## orthorhombic ScPtGaSi (space group Cmc2₁)
r2SCAN results
3d-projected electron count per Sc site in the occupied bands: 1.9
DOS-weighted average of E − E_F over occupied Sc 3d states: -2.78 eV
5d-projected electron count per Pt site in the occupied bands: 8.9
DOS-weighted average of E − E_F over occupied Pt 5d states: -4.89 eV
4s-projected electron count per Ga site in the occupied bands: 1.1
DOS-weighted average of E − E_F over occupied Ga 4s states: -7.86 eV

## Mg4GaGe3 (space group Pmm2)
r2SCAN results
4p-projected electron count per Ge site in the occupied bands: 3.6
DOS-weighted average of E − E_F over occupied Ge 4p states: -3.49 eV

## orthorhombic Y₄Au₃Ga (space group Pmm2)
r2SCAN results
4p-projected electron count per Ga site in the occupied bands: 2.6
DOS-weighted average of E − E_F over occupied Ga 4p states: -1.79 eV

## monoclinic CeMoO₄Cl (space group P2₁/c)
r2SCAN+U results
5d-projected electron count per Ce site in the occupied bands: 1.1
normalized first moment of the occupied Ce 5d projected density of states about the VBM: -4.66 eV
4f-projected electron count per Ce site in the occupied bands: 1.2
normalized first moment of the occupied Ce 4f projected density of states about the VBM: -0.27 eV
4d-projected electron count per Mo site in the occupied bands: 3.3
normalized first moment of the occupied Mo 4d projected density of states about the VBM: -6.14 eV

## rhombohedral CaTiO₃ (space group R-3c)
r2SCAN results
3d-projected electron count per Ti site in the occupied bands: 2.0
normalized first moment of the occupied Ti 3d projected density of states about the VBM: -3.18 eV
2p-projected electron count per O site in the occupied bands: 5.1
normalized first moment of the occupied O 2p projected density of states about the VBM: -2.09 eV

## Rb2Np(PO4)2 (space group P-3)
r2SCAN+U results
3p-projected electron count per P site in the occupied bands: 1.0
normalized first moment of the occupied P 3p projected density of states about the VBM: -5.37 eV
2p-projected electron count per O site in the occupied bands: 5.0
normalized first moment of the occupied O 2p projected density of states about the VBM: -3.11 eV

## triclinic C₁₁H₁₁F₃N₂O₃S (space group P-1)
r2SCAN+rVV10 results
2p-projected electron count per C site in the occupied bands: 2.7
normalized first moment of the occupied C 2p projected density of states about the VBM: -5.02 eV
1s-projected electron count per H site in the occupied bands: 0.7
normalized first moment of the occupied H 1s projected density of states about the VBM: -5.21 eV
2p-projected electron count per O site in the occupied bands: 4.6
normalized first moment of the occupied O 2p projected density of states about the VBM: -4.70 eV

## C16H13NO7Zn (space group P-1)
r2SCAN+rVV10 results
2p-projected electron count per N site in the occupied bands: 3.2
normalized first moment of the occupied N 2p projected density of states about the VBM: -5.37 eV
1s-projected electron count per H site in the occupied bands: 0.6
normalized first moment of the occupied H 1s projected density of states about the VBM: -6.27 eV
3d-projected electron count per Zn site in the occupied bands: 9.9
normalized first moment of the occupied Zn 3d projected density of states about the VBM: -5.00 eV

## orthorhombic Sc₅TiPt₆ (space group Immm)
r2SCAN results
3d-projected electron count per Sc site in the occupied bands: 1.8
DOS-weighted average of E − E_F over occupied Sc 3d states: -3.02 eV
3d-projected electron count per Ti site in the occupied bands: 2.8
DOS-weighted average of E − E_F over occupied Ti 3d states: -2.94 eV
5d-projected electron count per Pt site in the occupied bands: 9.0
DOS-weighted average of E − E_F over occupied Pt 5d states: -3.89 eV

## monoclinic Cr₂Pd₅Pt₅ (space group C2/m)
r2SCAN results
3d-projected electron count per Cr site in the occupied bands: 4.8
DOS-weighted average of E − E_F over occupied Cr 3d states: -2.02 eV
4d-projected electron count per Pd site in the occupied bands: 9.3
DOS-weighted average of E − E_F over occupied Pd 4d states: -2.92 eV
5d-projected electron count per Pt site in the occupied bands: 9.0
DOS-weighted average of E − E_F over occupied Pt 5d states: -3.33 eV

## monoclinic Sr₄Pd₂Ag₃ (space group C2/m)
r2SCAN results
4d-projected electron count per Pd site in the occupied bands: 9.7
DOS-weighted average of E − E_F over occupied Pd 4d states: -2.64 eV
4d-projected electron count per Ag site in the occupied bands: 9.9
DOS-weighted average of E − E_F over occupied Ag 4d states: -4.84 eV

## tetragonal CaLa₄Mg₅ (space group P4/mmm)
r2SCAN results
5d-projected electron count per La site in the occupied bands: 2.8
DOS-weighted average of E − E_F over occupied La 5d states: -1.09 eV
4f-projected electron count per La site in the occupied bands: 0.1
DOS-weighted average of E − E_F over occupied La 4f states: -0.61 eV

## orthorhombic La₄SnTe₂S (space group Imma)
r2SCAN+rVV10 results
3p-projected electron count per S site in the occupied bands: 4.6
DOS-weighted average of E − E_F over occupied S 3p states: -4.43 eV

## MgRuSn (space group I4mm)
r2SCAN results
4d-projected electron count per Ru site in the occupied bands: 7.8
DOS-weighted average of E − E_F over occupied Ru 4d states: -2.28 eV
5s-projected electron count per Sn site in the occupied bands: 1.5
DOS-weighted average of E − E_F over occupied Sn 5s states: -8.09 eV
5p-projected electron count per Sn site in the occupied bands: 3.0
DOS-weighted average of E − E_F over occupied Sn 5p states: -3.77 eV

## Rb2WF8 (space group Imm2)
r2SCAN results
4p-projected electron count per Rb site in the occupied bands: 6.0
normalized first moment of the occupied Rb 4p projected density of states about the VBM: -6.91 eV
5d-projected electron count per W site in the occupied bands: 2.6
normalized first moment of the occupied W 5d projected density of states about the VBM: -4.47 eV
2p-projected electron count per F site in the occupied bands: 5.5
normalized first moment of the occupied F 2p projected density of states about the VBM: -2.05 eV

## monoclinic Ni₃Se₄O₁₀Cl₂ (space group C2/m)
r2SCAN+U results
2p-projected electron count per O site in the occupied bands: 4.8
normalized first moment of the occupied O 2p projected density of states about the VBM: -3.10 eV

## tetragonal Rb₂PdSe₁₆ (space group P-4b2)
r2SCAN+rVV10 results
4p-projected electron count per Rb site in the occupied bands: 6.0
normalized first moment of the occupied Rb 4p projected density of states about the VBM: -11.35 eV
4d-projected electron count per Pd site in the occupied bands: 9.1
normalized first moment of the occupied Pd 4d projected density of states about the VBM: -2.61 eV
4p-projected electron count per Se site in the occupied bands: 4.2
normalized first moment of the occupied Se 4p projected density of states about the VBM: -3.23 eV

## ZnV2O6 (space group P-31m)
r2SCAN results
3d-projected electron count per Zn site in the occupied bands: 9.9
normalized first moment of the occupied Zn 3d projected density of states about the VBM: -4.36 eV
3d-projected electron count per V site in the occupied bands: 2.8
normalized first moment of the occupied V 3d projected density of states about the VBM: -3.80 eV
2p-projected electron count per O site in the occupied bands: 4.8
normalized first moment of the occupied O 2p projected density of states about the VBM: -2.78 eV

## cubic Ru₂CrGa (space group Fm-3m)
r2SCAN results
4d-projected electron count per Ru site in the occupied bands: 7.4
DOS-weighted average of E − E_F over occupied Ru 4d states: -2.37 eV
3d-projected electron count per Cr site in the occupied bands: 4.8
DOS-weighted average of E − E_F over occupied Cr 3d states: -2.01 eV
4s-projected electron count per Ga site in the occupied bands: 1.1
DOS-weighted average of E − E_F over occupied Ga 4s states: -6.93 eV

## triclinic C₁₅H₁₈N₂O (space group P-1)
r2SCAN+rVV10 results
2p-projected electron count per C site in the occupied bands: 2.8
normalized first moment of the occupied C 2p projected density of states about the VBM: -5.35 eV
1s-projected electron count per H site in the occupied bands: 0.7
normalized first moment of the occupied H 1s projected density of states about the VBM: -5.85 eV
2p-projected electron count per O site in the occupied bands: 4.2
normalized first moment of the occupied O 2p projected density of states about the VBM: -5.05 eV

## monoclinic TaPd₂Pt₄ (space group C2/m)
r2SCAN results
5d-projected electron count per Ta site in the occupied bands: 3.7
DOS-weighted average of E − E_F over occupied Ta 5d states: -3.63 eV
4d-projected electron count per Pd site in the occupied bands: 9.2
DOS-weighted average of E − E_F over occupied Pd 4d states: -3.41 eV
5d-projected electron count per Pt site in the occupied bands: 8.9
DOS-weighted average of E − E_F over occupied Pt 5d states: -3.47 eV

## rhombohedral Cs₂TlVF₆ (space group R-3m)
r2SCAN+U results
3d-projected electron count per V site in the occupied bands: 2.9
normalized first moment of the occupied V 3d projected density of states about the VBM: -2.28 eV
2p-projected electron count per F site in the occupied bands: 5.7
normalized first moment of the occupied F 2p projected density of states about the VBM: -4.51 eV

## hexagonal CeNiZn (space group P-62m)
r2SCAN results
3d-projected electron count per Zn site in the occupied bands: 9.9
DOS-weighted average of E − E_F over occupied Zn 3d states: -7.16 eV

## TlSr2Nb3O10 (space group P4/mmm)
r2SCAN results
2p-projected electron count per O site in the occupied bands: 4.9
normalized first moment of the occupied O 2p projected density of states about the VBM: -2.15 eV

## tetragonal Li₆CrCl₈ (space group I4/mmm)
r2SCAN+U results
3d-projected electron count per Cr site in the occupied bands: 4.6
normalized first moment of the occupied Cr 3d projected density of states about the VBM: -2.32 eV
3p-projected electron count per Cl site in the occupied bands: 5.7
normalized first moment of the occupied Cl 3p projected density of states about the VBM: -4.18 eV

## monoclinic Cd₂(AsO₄)F (space group C2/c)
r2SCAN results
2p-projected electron count per O site in the occupied bands: 5.1
normalized first moment of the occupied O 2p projected density of states about the VBM: -2.31 eV
2p-projected electron count per F site in the occupied bands: 5.8
normalized first moment of the occupied F 2p projected density of states about the VBM: -2.83 eV

## orthorhombic Ag₂V₃SbS₆ (space group Amm2)
r2SCAN results
4d-projected electron count per Ag site in the occupied bands: 9.8
DOS-weighted average of E − E_F over occupied Ag 4d states: -4.03 eV
3d-projected electron count per V site in the occupied bands: 3.9
DOS-weighted average of E − E_F over occupied V 3d states: -2.43 eV
5s-projected electron count per Sb site in the occupied bands: 1.8
DOS-weighted average of E − E_F over occupied Sb 5s states: -8.52 eV

## tetragonal Y₂GeWO₈ (space group I-4)
r2SCAN results
4d-projected electron count per Y site in the occupied bands: 1.1
normalized first moment of the occupied Y 4d projected density of states about the VBM: -3.00 eV
4s-projected electron count per Ge site in the occupied bands: 0.6
normalized first moment of the occupied Ge 4s projected density of states about the VBM: -6.25 eV
4p-projected electron count per Ge site in the occupied bands: 0.9
normalized first moment of the occupied Ge 4p projected density of states about the VBM: -3.36 eV

## TlMo6Se8 (space group R-3)
r2SCAN results
6s-projected electron count per Tl site in the occupied bands: 1.9
DOS-weighted average of E − E_F over occupied Tl 6s states: -4.79 eV
6p-projected electron count per Tl site in the occupied bands: 1.0
4d-projected electron count per Mo site in the occupied bands: 5.2
DOS-weighted average of E − E_F over occupied Mo 4d states: -2.43 eV
4p-projected electron count per Se site in the occupied bands: 4.4

## BiI3-type FeCl₃
r2SCAN+U+rVV10 results
3d-projected electron count per Fe site in the occupied bands: 5.8
normalized first moment of the occupied Fe 3d projected density of states about the VBM: -5.72 eV
3p-projected electron count per Cl site in the occupied bands: 5.5
normalized first moment of the occupied Cl 3p projected density of states about the VBM: -1.74 eV

## triclinic Ba₂Cu₇(AsO₄)₆ (space group P-1)
r2SCAN+U results
5p-projected electron count per Ba site in the occupied bands: 5.9
normalized first moment of the occupied Ba 5p projected density of states about the VBM: -9.98 eV
3d-projected electron count per Cu site in the occupied bands: 9.2
normalized first moment of the occupied Cu 3d projected density of states about the VBM: -3.27 eV
4s-projected electron count per As site in the occupied bands: 0.5
normalized first moment of the occupied As 4s projected density of states about the VBM: -8.67 eV

## monoclinic Ra₂EuUO₆ (space group P2₁/c)
r2SCAN results
5d-projected electron count per Eu site in the occupied bands: 1.2
DOS-weighted average of E − E_F over occupied Eu 5d states: -4.26 eV
4f-projected electron count per Eu site in the occupied bands: 6.3
DOS-weighted average of E − E_F over occupied Eu 4f states: -0.90 eV
6d-projected electron count per U site in the occupied bands: 1.8
DOS-weighted average of E − E_F over occupied U 6d states: -4.68 eV